Simulation summary

Compound; Space group; Functional; Remark; Magnetic moment per atom [μB/atom]
Sc8Hf7WN16; R-3m; r2SCAN; -; 0.0
Au2O4Sr; I4_1/a; r2SCAN; -; 0.0
O5V2; P4/nmm; r2SCAN; -; 0.0
AlGaMo; Amm2; r2SCAN; -; 0.0
Pd4PbP8; P-1; r2SCAN; -; 0.0
wurtzite-derived N4WZn3; -; r2SCAN; -; 0.0
K2Zn2ZrS5; Cmcm; r2SCAN; -; 0.0
Ra2As; P-3m1; r2SCAN+rVV10; -; 0.0
CoNi2; Immm; r2SCAN; -; 1.1
NiTeZr; P4/nmm; r2SCAN; -; 0.0
N17Ta18; P-6m2; r2SCAN; the magnetic order is undecided; 0.0
PbLa2Sb2Te2Se; P4/nmm; PBEsol; -; 0.0
HfSb2O7; C2/c; r2SCAN; -; 0.0
AlClN2Sc4; P6_3/mmc; r2SCAN; -; 0.0
antifluorite AsRh2; -; B3LYP; -; 0.0
MgHg2ZnTe4; I-42m; r2SCAN+rVV10; -; 0.0
CdO6Sb2; Pnma; r2SCAN+rVV10; -; 0.0
ThSi; I41/amd; revTPSS; -; 0.0
Ag15Al7B8BeEuO32; P1; r2SCAN; the magnetic order is undecided; 0.1
Ge20Si11Sn; I-42m; r2SCAN; -; 0.0
AsBe3KTe3Zn; P3m1; r2SCAN; -; 0.0
TbNi2P; Pnma; r2SCAN; 4f moments left out; 0.0
Ga3Rh4Sn; P4/mmm; r2SCAN; -; 0.0
AsPdTm; Pnma; r2SCAN; 4f moments left out; 0.0